| compound | space group | case | method | remark | formation energy [eV] |
|---|---|---|---|---|---|
| In₇P₅Sb₂ | P1, triclinic | neutral missing phosphorus atom (site 4 of 5), relative to the pure elements, supercell of 28 atoms | HSE06 | doubtful: it includes the strain energy of another functional's geometry | 2.77 |
| URuAl intermetallic | P6̄2m, hexagonal | neutral aluminum self-interstitial, relative to the pure elements, supercell of 27 atoms | LDA | doubtful: it includes the strain energy of another functional's geometry | 0.34 |
| PdCuSn₄ intermetallic | Fmmm, orthorhombic | neutral antisite tin on the palladium sublattice, relative to the pure elements, supercell of 24 atoms | BEEF-vdW | doubtful: it includes the strain energy of another functional's geometry | 2.66 |
| strontium tin hafnium oxide (SrSnHf₂O₆) | R3, rhombohedral | neutral missing oxygen atom (next to 2 Hf and 1 Sn), relative to the pure elements, supercell of 30 atoms | PBEsol | - | 5.41 |
| SrCa₂Au intermetallic | P4mm, tetragonal | neutral antisite strontium on the calcium sublattice (next to 4 Au, 8 Ca and 1 Sr), relative to the pure elements, supercell of 32 atoms | rMS-RPBEl | doubtful: it includes the strain energy of another functional's geometry | 0.28 |
| Sc4Ir2Pt | R-3m | neutral Sc vacancy (11-fold site), 28-atom cell, from the pure elements | PET-OMAD-S (machine-learned potential) | - | 3.11 |
| Sn₅GeSi₄ | Cm, monoclinic | neutral antisite germanium on the silicon sublattice (next to 4 Sn), relative to the pure elements, supercell of 30 atoms | r²SCAN+D3(BJ)-ATM | - | -0.22 |
| VHfNbC3 | P3m1 | neutral Hf vacancy, 24-atom cell, from the pure elements | r2SCAN | - | 6.70 |
| V₃Pd₄ intermetallic | P6/mmm, hexagonal | neutral oxygen at an interstitial site, 28-atom supercell, Pd-rich conditions | PBEsol | - | -1.88 |
| La₂Pt₄NiGa₃ intermetallic | P4̄m2, tetragonal | neutral antisite nickel on the platinum sublattice (site 3 of 3), relative to the pure elements, supercell of 30 atoms | HSE06 | doubtful: it includes the strain energy of another functional's geometry | 1.21 |
| MgZnO2 | P63mc | neutral Zn vacancy, 32-atom cell, from the pure elements | LDA | doubtful: it includes the strain energy of another functional's geometry | 6.26 |
| BaMg₉Al₃ intermetallic | P1̄, triclinic | neutral missing aluminum atom (next to 10 Mg), relative to the pure elements, supercell of 26 atoms | HSE06 | doubtful: it includes the strain energy of another functional's geometry | 0.75 |
| Ca2Pd3Zn | R-3m | neutral Zn vacancy, 24-atom cell, from the pure elements | r2SCAN | - | 1.85 |
| indium gallium aluminum nitride (In₃GaAl₄N₈) | P4̄, tetragonal | neutral missing nitrogen atom (next to 2 Al, 1 Ga and 1 In), relative to the pure elements, supercell of 32 atoms | PET-MAD-S 1.6 (machine-learned potential) | - | 3.07 |
| barium lanthanum tin oxide (Ba₃LaSn₂O₉) | P3̄m1, trigonal | neutral missing oxygen atom (6-fold site), relative to the pure elements, supercell of 30 atoms | PBEsol | - | -0.20 |
| VNi intermetallic | P4/nmm, tetragonal | neutral missing nickel atom, 32-atom supercell, Ni-rich conditions | PBEsol | - | 1.92 |
| TiNbCSn | P3̄m1, trigonal | neutral antisite niobium on the titanium sublattice, relative to the pure elements, supercell of 32 atoms | HSE06 | doubtful: it includes the strain energy of another functional's geometry | 0.56 |
| cadmium mercury telluride (Cd₂HgTe₃) | Cm, monoclinic | neutral missing tellurium atom (site 1 of 6), relative to the pure elements, supercell of 36 atoms | LDA | - | 2.55 |
| ScZnGa5 | P4/mmm | neutral Ga interstitial, 28-atom cell, from the pure elements | r2SCAN | - | 0.98 |
| Li₂MgGeTe₄ | I4̄, tetragonal | neutral missing germanium atom, relative to the pure elements, supercell of 32 atoms | HSE06 | doubtful: it includes the strain energy of another functional's geometry | 2.92 |
| nickel copper silicide (NiCu₂Si) | I4̄m2, tetragonal | neutral missing nickel atom, relative to the pure elements, supercell of 32 atoms | r2SCAN | - | 1.07 |
| titanium nickel antimonide (TiNi₉Sb₂) | P4/mmm, tetragonal | neutral missing nickel atom (site 3 of 4), relative to the pure elements, supercell of 48 atoms | r2SCAN | - | 0.50 |
| Sn₃PtS₄Se₄ | P3m1, trigonal | neutral antisite tin on the selenium sublattice (site 4 of 4), relative to the pure elements, supercell of 48 atoms | vdW-DF2 | doubtful: it includes the strain energy of another functional's geometry | 0.39 |
| magnesium cadmium zinc oxide (MgCd₂Zn₃O₆) | Pm, monoclinic | neutral hydrogen at an interstitial site, relative to the pure elements, supercell of 24 atoms | r²SCAN+D3(BJ) | - | 0.61 |
| Y₃NO₃ | R3̄m, rhombohedral | neutral missing oxygen atom, relative to the pure elements, supercell of 28 atoms | MACE-MPA-0 (machine-learned potential) | - | 6.65 |
| Fr2MoOCl5 | I4mm | neutral O vacancy, 36-atom cell, from the pure elements | PBEsol | doubtful: the cell isn't fully relaxed | 3.62 |
| yttrium indium aluminum nitride (YInAl₂N₄) | I4̄, tetragonal | neutral missing aluminum atom (site 1 of 2), relative to the pure elements, supercell of 40 atoms | PBEsol | - | 9.20 |
| barium palladium copper phosphide (BaPdCu₅P₂) | P4/mmm, tetragonal | neutral missing phosphorus atom, relative to the pure elements, supercell of 36 atoms | r2SCAN | - | 2.18 |
| Zr₅Ge₂Sb | Fmmm, orthorhombic | neutral antisite antimony on the germanium sublattice, relative to the pure elements, supercell of 32 atoms | PBEsol | - | 0.47 |
| Ca2AuAg | Fm-3m | neutral Ag vacancy, 32-atom cell, from the pure elements | r2SCAN | - | 0.48 |
| CsTlIn2I4 | P2/m | neutral Cs vacancy, 32-atom cell, from the pure elements | PBEsol | - | 2.88 |
| ZrMoSeTe₃ | P3m1, trigonal | neutral antisite zirconium on the molybdenum sublattice, relative to the pure elements, supercell of 24 atoms | LDA | - | -1.38 |